Simulation summary

Task: estimate the HSE06 ΔSCF on r²SCAN+rVV10 geometries result for an N atom (in C8H24N4Ta; bonded to 2 C and Ta; one of 2 alike) of reacted Ta(NMe2)5 (split into C8H24N4Ta (on Al and N) and C2H6N (on Al)) on bare (10-10) face of AlN (coverage 0.59 per nm²) (remark: not checked against measurements; other products may be lower).
Answer: N 1s core-level shift referenced to N with 2 C neighbours and one Ta neighbour in Ta(NMe2)5 vapour, averaged over 5 such atoms 1.54 eV